a-InGaZnO4 at a low density of 5.53 g/cm³, O atom (bonded to 3 In and 1 Zn; to 3 In without the defect; 3.54 Å from the defect) at interstitial H (charge -1; as a hydroxyl; nearest metals Ga at 2.4 Å, In at 2.6 Å, In at 2.7 Å, Ga at 2.7 Å and Ga at 2.9 Å) by r2SCAN meta-GGA (remark: such values missed their lab check; a learned potential made the glass; metals trap two of the electrons, and in HSE06 such forms are almost never as stable as charge +1) → quadrupole coupling C_Q of ¹⁷O 3.29 MHz, field-gradient asymmetry η 0.46
a-SiO2 (4.1 OH/nm²), reaction O-H* + HfCl4 → O-HfCl3* + HCl at a full inhibitor layer of trimethoxy(propyl)silane (bound by Si(nPr)(OMe)3 + H* → SiC5H13O2* + CH4O; 2.8 per nm²), less one molecule per cell,, 1.45 nm² supercell, gas pressure 10 Pa by transition-state theory on optB88-vdW//r2SCAN+rVV10 (remark: not checked against measurements; an unconfirmed saddle; one patch of a glass that a learned potential made; the separated products may be too high; the slab has a lower form; with estimated vibrations) → log10 of the net rate per site in s⁻¹, ignoring competing reactions (150 °C) 4.2, log10 of the net rate per site in s⁻¹, ignoring competing reactions (250 °C) 4.1, log10 of the net rate per site in s⁻¹, ignoring competing reactions (350 °C) 4.1